Calculated properties

Task: estimate the PBEsol+D3(BJ) result for SnGe2SiTe4S4 [P2] (remark: doubtful: it includes the strain energy of another functional's geometry).
Answer: excess enthalpy over a mechanical mixture of P-4 SnGe2SiTe8 and P-4 SnGe2SiS8 33.96 meV atom⁻¹